Calculated properties

Compound, Space group, Case, Functional, Remark, Result
diamond cubic Si, No. 227, "complex formed by In on a lattice site and an interstitial C atom, charge -1, Cs symmetry, local vibrational mode: the 3rd highest of 3, mostly of atoms other than the defect's C", r2SCAN, -, "harmonic wavenumber 545 cm-1; harmonic wavenumber (64-site cell, one k-point) 551 cm-1"
hydroxylated α-Al2O3(0001) surface with 15.3 bridging OH groups per nm², -, "band of the antisymmetric Al-O stretch of OH bonded to two Al (mixed with the skeletal bend at Al bonded to six O; bend of OH bonded to two Al; one mode per cell) at the reacting site after the step O-H* + O-HfCl3* → (O)2HfCl2* + HCl (earlier: HfCl4 binds at O-H and loses Cl as HCl), 1.4 nm² surface cell", r2SCAN+rVV10, "such values missed their lab check in r2SCAN+rVV10; the product may have lower forms; less sure, as it couples to atoms that were held", harmonic wavenumber 618 cm-1
low-cristobalite SiO2(101) (single-silanol coverage: 4.9 nm⁻²), -, "band of the umbrella of CH3 bonded to Si (mixed with the rock of CH3 bonded to N; 2 modes per cell) at the reacting site after the step O-H* + SiMe2(NMe2)2 → O-SiMe2(NMe2)* + HNMe2, 1.6 nm² surface cell", r2SCAN+rVV10, such values missed their lab check in r2SCAN+rVV10; the product may have lower forms, harmonic wavenumber (intensity-weighted mean) 1274 cm-1; harmonic wavenumber with D in place of H 1016 cm-1
β-Si3N4, P63/m, "C on Si's site, charge 0, Cs symmetry, local vibrational mode: the highest of 3, in a phonon gap", RPBE at r2SCAN's lattice, "its lab check passed, but had no case like this", harmonic wavenumber 799 cm-1
bare ruthenium (0001) substrate, -, "band of the S-C stretch of CH2 bonded to C and S (mixed with the skeletal bend at Ru bonded to 9 Ru and S; one mode per cell) at the reacting site after the step EtSH → SEt* + H* (EtSH dissociates at a bond to H), 1.0 nm² surface cell", PBEsol, such values missed their lab check in r2SCAN+rVV10; the product may have lower forms, harmonic wavenumber 628 cm-1
monoclinic HfO2, No. 14, "complex formed by a N dopant on an O site and a N dopant on an O site, charge +2, at a 3-fold site of O, C1 symmetry, local vibrational mode: the only one, mainly a stretch of N-N", r2SCAN, "its lab check passed, but had no case like this; the ground state's spin is unsure", harmonic wavenumber 1439 cm-1; harmonic wavenumber (¹⁵N in place of ¹⁴N at both of the defect's N) 1390 cm-1
"NH2/H-terminated AlN(10-10) (one NH2 on each surface Al, one H on each surface N)", -, "band of the wag of NH2 bonded to Al (mixed with the torsion of NH2 bonded to Al; 5 modes per cell) at the reacting site before the step N-H* + MoO2Cl2 → N-MoO2Cl* + HCl, 0.9 nm² surface cell", r2SCAN+rVV10, "less sure, as it couples to atoms that were held", harmonic wavenumber (intensity-weighted mean) 629 cm-1; harmonic wavenumber with D in place of H 476 cm-1
wurtzite OZn, No. 186, "complex formed by a Zn vacancy and an interstitial H atom, charge -1, Cs symmetry, local vibrational mode: the 5th highest of 5 found about its light atoms, mostly of atoms other than the defect's H, in a phonon gap", r2SCAN, "its lab check passed, but had no case like this; further local modes may be missing", harmonic wavenumber 340 cm-1; harmonic wavenumber (D in place of the defect's H) 334 cm-1; harmonic wavenumber (¹⁸O in place of ¹⁶O at an O 0.98 Å from the defect's H) 329 cm-1
4H-SiC, P63mc, "C on Si's site next to N on C's site, 4H polytype, charge +1, Cs symmetry, local vibrational mode: the 2nd highest of 3", RPBE at r2SCAN's lattice, may lie within the host's longitudinal optical band, harmonic wavenumber 999 cm-1
InGaZnO4, P2/m, "interstitial H next to interstitial O, Ga and Zn ordered in rows, charge -1, C1 but nearly Cs symmetry, local vibrational mode: the 4th highest of 4 found about its light atoms", r2SCAN, "its lab check passed, but had no case like this; the defect has a further local mode, which wasn't calculated", harmonic wavenumber 804 cm-1; harmonic wavenumber (¹⁸O in place of ¹⁶O at the defect's O) 801 cm-1
"Co(0001), with a full layer of H in fcc hollows", -, "band of the in-plane vibration of H bonded to three Co (the 3rd highest in wavenumber of 4 such; one mode per cell), 0.8 nm² cell", r2SCAN+rVV10, such values missed their lab check in r2SCAN+rVV10, harmonic wavenumber 974 cm-1; harmonic wavenumber with D in place of H 689 cm-1
gaseous SnO2⁻, -, "doublet, anion of: tin dioxide", ωB97X-D3(BJ), -, harmonic wavenumber (mode 1 of 3 in ascending order) 189 cm-1; harmonic wavenumber (mode 2 of 3 in ascending order) 672 cm-1; harmonic wavenumber (mode 3 of 3 in ascending order) 705 cm-1
beta-Ga2O3, C2/m, "interstitial O next to interstitial O, charge +2, at a 3-fold site of O, C1 symmetry, local vibrational mode: the highest of 2, shared by the defect's O and O", HSE06 at r2SCAN's lattice, "its lab check passed, but had no case like this", harmonic wavenumber 1073 cm-1
wurtzite GaN, -, "complex formed by a B dopant on a Ga site and a F dopant on a N site, charge +2, Cs symmetry, local vibrational mode: the 3rd highest of 9, mostly of atoms other than the defect's B and F", RPBE at r2SCAN's lattice, -, harmonic wavenumber 812 cm-1
monoclinic ZrO2, P21/c, "C on O's site next to Si on Zr's site, charge +4, at a 3-fold site of O, C1 symmetry, local vibrational mode: the 2nd highest of 3, mainly a stretch of O-C", HSE06 at r2SCAN's lattice, "its lab check passed, but had no case like this", harmonic wavenumber 1409 cm-1
clean Si0.75Ge0.25(001)-2×1, -, "band of the bend of SiH bonded to Ge and two Si (2 modes per cell) at the reacting site after the step GeH4(g) → GeH3* + H* (at the two atoms of one dimer (bare Si and bare Si)), 2.4 nm² surface cell", PBEsol, the product may have lower forms, harmonic wavenumber (intensity-weighted mean) 579 cm-1
hydroxylated (111) surface of bixbyite In2O3 with a bridging OH density of 3.4 nm⁻², -, "band of the bend of OH bonded to three In (the higher in wavenumber of 2 such; 3 modes per cell), 1.8 nm² surface cell", r2SCAN+rVV10, such values missed their lab check in r2SCAN+rVV10, harmonic wavenumber (intensity-weighted mean) 647 cm-1; harmonic wavenumber with D in place of H 491 cm-1
zircon-type HfO4Si, -, "complex formed by an O vacancy and an interstitial H atom, charge -1, C1 symmetry, local vibrational mode: the highest of 2", r2SCAN, -, harmonic wavenumber 1529 cm-1
2×1-reconstructed (100) face of germanium with each row consisting of identically oriented OH–Ge–Ge–H dimers, -, "gain peak (mostly the O-H stretch of OH bonded to Ge; the higher in wavenumber of 2 such) in the infrared difference spectrum (after less before, reacting groups only, field normal to the surface, 20 cm-1 line width) of the step O-H* + HfCl4 → O-HfCl3* + HCl, 1.3 nm² surface cell", r2SCAN+rVV10, the product may have lower forms, harmonic wavenumber 3779 cm-1
Cu2O, Pn-3m, "N on O's site next to N on O's site, charge -1, D2d symmetry, local vibrational mode: the 3rd highest of 3, shared by the defect's N and N, 2-fold degenerate", PBEsol at r2SCAN's lattice, "its lab check passed, but had no case like this", harmonic wavenumber 692 cm-1
bare Cu(111), -, "band of the antisymmetric C-H stretch of CH3 bonded to C (mixed with the antisymmetric C-H stretch of CH2 bonded to C and S; the lower in wavenumber of 2 such; one mode per cell) at the reacting site after the step EtSH → SEt* + H* (EtSH dissociates at a bond to H), 0.9 nm² cell", rev-vdW-DF2, such values missed their lab check in r2SCAN+rVV10; the product may have lower forms, harmonic wavenumber 2973 cm-1
gaseous LaI2⁺, -, "singlet, cation of: lanthanum diiodide", ωB97X-D3(BJ), -, harmonic wavenumber (mode 1 of 3 in ascending order) 46 cm-1; harmonic wavenumber (mode 2 of 3 in ascending order) 236 cm-1; harmonic wavenumber (mode 3 of 3 in ascending order) 254 cm-1
gaseous SiClBr, -, name: bromochlorosilylene, ωB97X-D3(BJ), -, harmonic wavenumber (mode 1 of 3 in ascending order) 167 cm-1; harmonic wavenumber (mode 2 of 3 in ascending order) 426 cm-1; harmonic wavenumber (mode 3 of 3 in ascending order) 532 cm-1
gaseous VF3⁻, -, "quartet, anion of: vanadium trifluoride", ωB97X-D3(BJ), -, harmonic wavenumber (mode 1 of 6 in ascending order) 114 cm-1; harmonic wavenumber (mode 2 of 6 in ascending order) 146 cm-1; harmonic wavenumber (mode 3 of 6 in ascending order) 152 cm-1; harmonic wavenumber (mode 4 of 6 in ascending order) 495 cm-1; harmonic wavenumber (mode 5 of 6 in ascending order) 586 cm-1; harmonic wavenumber (mode 6 of 6 in ascending order) 587 cm-1